Calculated properties

Ru2Co5, (0001) thin film, film thickness ~14 Å, {111}-oriented with respect to the parent cubic axes, Cu in place of the outermost Ru / HISS / magnetization M 1.40 μ_B/atom
Fe3Co4, (001) thin film, film thickness ~10 Å, {100}-oriented with respect to the parent cubic axes, Ni in place of the outermost Co / DFT-HSE06 (remark: doubtful: the cells may be in different spin or electronic states, so their differences needn't come from the stated change) / magnetization M 2.25 μ_B/atom
RhCo (space group P4/mmm) / WC / magnetization M 1.04 μ_B/atom
Fe5Co3Pd2 (space group P4/mmm), (101) surface, film 10.8 angstroms in thickness / DFT-HSE06 / magnetization M 2.21 μ_B/atom
Ba2Ag2CoO2Se2 (space group I4/mmm) / DFT-HSE06 / magnetization M 0.33 μ_B/atom
LiCrGe2O6 (space group C2/c), (001) surface, film 10.2 angstroms in thickness / DFT-r2SCAN / magnetization M 0.30 μ_B/atom
MnFeNiGa (space group F-43m), (110) surface, film 6.0 angstroms in thickness / DFT-HSE06 / magnetization M 1.76 μ_B/atom
Co2Ni8Zn (space group C2/m) / N12 / magnetization M 0.61 μ_B/atom
Mn2RuSn (space group F-43m), (110) surface, film 8.6 angstroms in thickness / DFT-r2SCAN / magnetization M 2.00 μ_B/atom
BaMnPtO6 (space group P312), (11-20) surface, film 7.7 angstroms in thickness / DFT-HSE06 / magnetization M 0.19 μ_B/atom
Co2Hf3Ge4 (space group C2/m), (010) surface, film 7.9 angstroms in thickness / DFT-PBEsol / magnetization M 0.13 μ_B/atom
MnCo2 (space group Cmcm), (001) surface, film 7.8 angstroms in thickness / vdW-DF2 / magnetization M 0.34 μ_B/atom